Computed values

With HSE06, we obtain for a Si dangling bond (backed by two C and one O) near the interface of SiO2 on 3C-SiC(001) (0.8 Å into the 3C-SiC from interface 2) (remark: one site in one model; this method failed its lab check) a transition level above valence band of 3C-SiC (+1/0) of 1.85 eV, a transition level below conduction band of 3C-SiC (+1/0) of 0.37 eV, a transition level above valence band of amorphous SiO2 (+1/0) of 3.95 eV and a transition level below conduction band of amorphous SiO2 (+1/0) of 3.52 eV.